We ran r2SCAN on FeNbO4 (001) in #12 and found that its ionisation energy is 6.4 eV. We ran r2SCAN on LaGa2 in P6/mmm and found that its density is 6.44 g/cc, its formation energy with respect to competing phases is -73 meV atom⁻¹, its atomization energy per atom is 4.02 eV per atom and its DOS at the Fermi level is 0.45 per eV per atom. When Fe4RhAl2 (10-17) in #166 is calculated with r2SCAN, the E_vac − EF is 4.7 eV. We ran r2SCAN on Gd3V2N6 in #139 (remark: the magnetic order is undecided) and found that its total magnetic moment per atom is 0.0 Bohr magnetons per atom. We ran the study of doping limits (r2SCAN+rVV10, against HSE06's band edges) on Ga4GeSb2Te in #121 and found that its n-type doping limit (E_CBM − EF) is 0.57 eV and its p-type pinning level E_pin − E_VBM is -0.05 eV. We ran HSE06+D3 on Pb4SnTeS4 in #160 and found that its E_form is -0.5 eV per atom. We ran r2SCAN on In2Ti5N3 in #166 and found that its total magnetic moment per atom is 0.0 Bohr magnetons per atom. When HfNb5C6 in #12 is calculated with PBEsol, the total magnetic moment per atom is 0.0 Bohr magnetons per atom.